C15 V2Ta, biaxially strained by -3% in the (001) plane by vdW-DF2 => DOS within ~0.2 eV of E_F 1.099 states/eV per atom
AgLiCuS2 (space group I-4m2) by r2SCAN => DOS within ~0.2 eV of E_F 0.553 states/eV per atom
A15 Nb3Si, under an applied pressure of 8 GPa by r2SCAN => DOS within ~0.2 eV of E_F 1.188 states/eV per atom
cubic strontium titanate, uniaxial [001] strain of -1% by vdW-DF => energy relative to the unstrained structure 0.987 meV/atom, uniaxial stress (tension positive) -2.641 GPa
Na2CO3 (space group C2/m) by RPBE (remark: doubtful) => hole eff. mass (directional harmonic avg.) 3.284 m0
Sn2CuAu (space group P-3m1), uniaxial [1-100] strain of -3% by PET-MAD-S 1.6 (machine-learned potential) => energy relative to the unstrained structure 3.555 meV/atom, uniaxial stress (tension positive) -1.800 GPa
SnTiS3Se (space group P3m1), biaxially strained by +0.8% in the (0001) plane by PBE+D3(BJ) => energy relative to the unstrained structure 1.258 meV/atom, mean in-plane stress σ_∥ (positive = tensile) 1.100 GPa
molybdenum mononitride (space group P6_3/mmc), biaxially strained by -1.6% in the (10-10) plane by LDA => DOS within ~0.2 eV of E_F 0.387 states/eV per atom
Zn5CdO6 (space group Pmm2) by PBE => unit-cell edge length a 3.320 Å, b lattice parameter 10.05 Å, lattice parameter c 4.698 Å, density 5.669 g/cm³, average nearest-neighbor distance 2.020 Å, shortest Zn–neighbor distance in the first coordination shell 1.994 Å
Ge2SbGaS5 (space group P3m1) by HSE06 => calculated energy gap 0.58 eV
C3Si (space group P-4m2), (001) plane strained biaxially by +2%, remaining dimensions unchanged by HSE06 => calculated direct band gap 2.760 eV
LiScN2F2 (space group P21/c) by PET-MAD-S 1.6 (machine-learned potential) => Hill-averaged shear modulus G_H 35.27 GPa, VRH-averaged elastic modulus E 87.77 GPa